First-principles data

crystal	symmetry	case	experimental value	theory	remark	theoretical Eg^dir [eV]
TlGaTe2	-	two-dimensional crystal, -1.5% uniaxial strain in its plane, at right angles to a shortest lattice vector	-	HSE06@PBE	-	1.266
SnSi4C5	P3m1	-	-	GW (G0W0 from PBE)	-	3.050
ZB InP	-	-	band gap 1.41 eV	TPSS	-	0.594
HgBr2	-	two-dimensional crystal	-	r²SCAN	-	2.518
GeTiO3	Amm2	-	-	PBE	-	2.407
TiOSe	F-43m	on the lattice of ZrOSe	-	HSE03	-	1.042
Ga8Te3Se3S2	Pm	+2.25% shear strain between [100] and [010]	-	PBE+D3	-	0.583
BaSnF4	P4/nmm	-	-	HSE06@PBE	-	4.443
ZrBr4	P2/c	+3% biaxial strain in the (001) plane	-	optB86b-vdW	-	2.855
ordered WSe1.75Te0.25	P3m1	-4.5% biaxial strain in the (0001) plane	-	PBE0@PBE	-	2.049
ordered Si0.5Ge0.5	Cm	-1.6% biaxial strain in the (010) plane	-	GFN1-xTB (tight binding)	doubtful: the gap is so narrow that the bands may be crossed or inverted	0.480
SnSe2	Fd-3m	on the lattice of SnS2	SnSe2 (phase not stated): smallest direct gap 1.97 eV (single crystal, 77 K, allowed direct transitions, n-type, optical absorption)	SCAN	doubtful: the gap is so narrow that the bands may be crossed or inverted	0.430
La2LuAlO6	C2/m	-1.6% uniaxial strain along [001]	-	TPSS	-	4.106
Tl2MoO6	P-31m	-	-	HSE06@PBE	-	2.735
NaAgO	I4/mmm	-	-	HSE06@PBE	-	2.511
smithsonite (ZnCO3)	R-3c	+1.6% biaxial strain in the (0001) plane	-	LDA	-	4.573
ScAlO3	C2/m	+1.6% biaxial strain in the (001) plane, other dimensions held	-	PBE	-	4.357
ZrSiO4	P2	-	-	HSE06	-	6.446
AlTaO4	P2/c	at 5 GPa	-	HSE06@PBE	-	5.726
LaOCl	P4/nmm	-	-	PBE	-	4.564
CsSrI3	Pm-3m	-	-	HSE06@PBE	-	4.745
GeSO3	P2_1/m	-	-	HSE06@PBE	-	4.445
B1 LiH	-	-3% biaxial strain in the (111) plane, other dimensions held	-	r²SCAN	-	3.593
ordered W0.75Mo0.25Se1.75Te0.25	P3m1	+3% uniaxial strain along [1-100], other dimensions held	-	r²SCAN	-	0.854